Simulation summary

Q: What does r2SCAN+rVV10 give for AgBiSnTe<sub>3</sub> [No. 11]?
A: The mass density is 7.35 g/cc.

Q: What does r2SCAN meta-GGA give for MgZnGa<sub>3</sub> [No. 11]?
A: The mean atoms-in-molecules (AIM) basin volume for Mg is 7.4 Å3, the mean atoms-in-molecules (AIM) basin volume for Zn is 20.3 Å3 and the mean atoms-in-molecules (AIM) basin volume for Ga is 20.5 Å3.

Q: What does r2SCAN meta-GGA give for ScHf2Zn3 [P4/mmm]?
A: The DOS at E<sub>F</sub> is 0.64 per eV per atom.

Task: estimate the r2SCAN meta-GGA result for V<sub>2</sub>Ru<sub>3</sub> [No. 139].
Answer: real part ε<sub>1</sub> of the complex permittivity for 633 nm light 11 and imaginary permittivity ε″ at 633 nm 53

Q: What does r2SCAN+rVV10 give for TlThBr5 [Immm]?
A: The m<sub>e</sub>* along b is 0.77 m₀, the m<sub>e</sub>* along a is 0.95 m₀ and the m<sub>e</sub>* along c is 20 m₀.

Q: What does r2SCAN meta-GGA give for Ag2SeO3 [P21/c]?
A: The B/G is 5.41, the longitudinal speed of sound is 2.95 km/s, the shear wave velocity is 1.14 km/s, the mean sound speed is 1.29 km/s, the T<sub>Debye</sub> is 157 K and the minimum lattice thermal conductivity is 0.49 W/(m·K).

Task: estimate the r2SCAN+rVV10 result for KGaPaCl<sub>6</sub> [No. 163].
Answer: formation energy per atom -1.96 eV per atom

Q: What does r2SCAN meta-GGA give for BaZnAlF<sub>7</sub> [No. 14]?
A: The Ba 5p electron count per atom (filled states) is 5.9, the Ba 5p-band center vs. VBM (occupied states) is -9.05 eV, the Zn 3d electron count per atom (filled states) is 10, the Zn 3d-band center vs. VBM (occupied states) is -2.56 eV, the Al 3p electron count per atom (filled states) is 0.5 and the Al 3p-band center vs. VBM (occupied states) is -3.80 eV.

Q: What does r2SCAN meta-GGA give for Ce6PSe3S2 [C2/m]?
A: The Ce 5d partial density of states at the Fermi level per eV per Ce atom is 0.66, the Ce 4f partial density of states at the Fermi level per eV per Ce atom is 0.61, the P 3p partial density of states at the Fermi level per eV per P atom is 0.045, the Se 4p partial density of states at the Fermi level per eV per Se atom is 0.039 and the S 3p partial density of states at the Fermi level per eV per S atom is 0.031.

Q: What does r2SCAN+U give for Sr<sub>3</sub>Cu<sub>2</sub>O<sub>4</sub>F<sub>2</sub> [No. 139]?
A: The zz component of the Cu electric-field-gradient tensor in its principal axis system is -5.19 ×10²¹ V/m², the asymmetry parameter of the electric field gradient at Cu is 0.00, the magnitude of C<sub>Q</sub>(Cu) is 27.6 MHz, the highest ν<sub>NQR</sub>(Cu) is 13.8 MHz, the zz component of the O electric-field-gradient tensor in its principal axis system is 11.1 ×10²¹ V/m² and the asymmetry parameter of the electric field gradient at O is 0.48.

Task: estimate the r2SCAN+rVV10 result for USe2Cl [#63].
Answer: U 6d electron count per atom (filled states) 2.5, U 5f electron count per atom (filled states) 2.8, U 5f-band center vs. E<sub>F</sub> (occupied states) -1.16 eV, Se 4p electron count per atom (filled states) 4.2, Se 4p-band center vs. E<sub>F</sub> (occupied states) -2.17 eV and Cl 3p electron count per atom (filled states) 5.2

Q: What does r2SCAN+rVV10 give for La<sub>2</sub>SnI<sub>8</sub> [No. 12]?
A: The conduction-band mass along the layers is 1.9 m₀, the m*<sub>DOS</sub> (electrons) is 1.7 m₀, the N<sub>C</sub> (300 K) is 5.6e+19 cm⁻³, the E<sub>CB2</sub> − E<sub>CB1</sub> is 0.03 eV, the effective hole mass is 1.6 m₀ and the hole mass m<sub>h</sub> along the layers is 1.1 m₀.

Task: estimate the r2SCAN meta-GGA result for B2 RhGa [Pm-3m] (remark: metallic, and in good metals electrons carry most of the heat).
Answer: carrier thermal conductivity at 300 K according to the Wiedemann–Franz law 60 W/(m·K), B/G 2.73, longitudinal speed of sound 5.44 km/s, shear wave velocity 2.70 km/s, mean sound speed 3.03 km/s, T<sub>Debye</sub> 378 K and minimum lattice thermal conductivity 1.1 W/(m·K)

Task: estimate the r2SCAN+rVV10 result for ZnAl<sub>2</sub>Te<sub>2</sub>Se<sub>2</sub> [No. 5].
Answer: elastic stiffness constant C<sub>44</sub> 34.7 GPa, elastic stiffness constant C<sub>55</sub> 16.2 GPa, elastic stiffness constant C<sub>66</sub> 33.2 GPa, elastic stiffness constant C<sub>15</sub> -2.0 GPa, elastic stiffness constant C<sub>25</sub> -0.4 GPa and elastic stiffness constant C<sub>35</sub> -0.3 GPa

Q: What does r2SCAN + SOC give for BaSrF<sub>4</sub> [No. 141]?
A: The spin splitting ΔE<sub>VB</sub> is 0.00 meV, the spin-splitting parameter α of the valence band is 0.00 eV Å, the spin splitting Δ<sub>CB</sub> is 0.00 meV and the CB spin-splitting coefficient α is 0.00 eV Å.

Task: estimate the r2SCAN meta-GGA result for Sc<sub>12</sub>Cu<sub>5</sub>Bi [No. 71].
Answer: density of states at the Fermi level with spin-orbit coupling 0.70 per eV per atom

Task: estimate the r2SCAN meta-GGA result for Pt<sub>8</sub>Ge [No. 139].
Answer: rigidity modulus 47.7 GPa, modulus of elasticity 135 GPa, lateral contraction ratio ν 0.41, mass density 19.8 g/cc, K 255 GPa and universal anisotropy index (5G_V/G<sub>R</sub> + K<sub>V</sub>/K<sub>R</sub> − 6) 1.1

Task: estimate the r2SCAN+rVV10 result for La<sub>4</sub>YBi<sub>5</sub> [No. 87].
Answer: calculated band gap in the presence of spin-orbit coupling 0.00 eV

Task: estimate the r2SCAN meta-GGA result for TlBF<sub>4</sub> [No. 62].
Answer: mean atoms-in-molecules (AIM) basin volume for Tl 28.9 Å3, mean atoms-in-molecules (AIM) basin volume for B 1.0 Å3 and mean atoms-in-molecules (AIM) basin volume for F 15.4 Å3

Task: estimate the r2SCAN meta-GGA result for Cu<sub>5</sub>Si [No. 8].
Answer: rigidity modulus 52.5 GPa, modulus of elasticity 142 GPa, lateral contraction ratio ν 0.35, mass density 8.26 g/cc, K 162 GPa and universal anisotropy index (5G_V/G<sub>R</sub> + K<sub>V</sub>/K<sub>R</sub> − 6) 0.52
As measured, Cu5Si (γ, β-Mn type, P4132) has a density of 7.94 g/cm³.

Task: estimate the r2SCAN meta-GGA result for La<sub>3</sub>Si<sub>5</sub> [No. 63].
Answer: elastic stiffness constant C<sub>11</sub> 143 GPa, elastic stiffness constant C<sub>12</sub> 46.9 GPa, elastic stiffness constant C<sub>13</sub> 39.7 GPa, elastic stiffness constant C<sub>22</sub> 120 GPa, elastic stiffness constant C<sub>23</sub> 52.8 GPa and elastic stiffness constant C<sub>33</sub> 162 GPa

Task: estimate the r2SCAN meta-GGA result for Bi<sub>2</sub>InNbO<sub>7</sub> [No. 74].
Answer: Bi 6s electron count per atom (filled states) 1.8, Bi 6s-band center vs. VBM (occupied states) -8.36 eV, Bi 6p electron count per atom (filled states) 1.2, Bi 6p-band center vs. VBM (occupied states) -3.80 eV, In 5s electron count per atom (filled states) 0.5 and In 5s-band center vs. VBM (occupied states) -4.89 eV

Q: What does r2SCAN meta-GGA give for Cu6SnGe [Pmm2]?
A: The spectral position of the reflectivity minimum is 670 nm and the dip reflectance is 49 %.

Task: estimate the r2SCAN meta-GGA result for BaMgF<sub>4</sub> [No. 63].
Answer: m<sub>e</sub>* along b 0.48 m₀, m<sub>e</sub>* along a 0.54 m₀ and m<sub>e</sub>* along c 0.55 m₀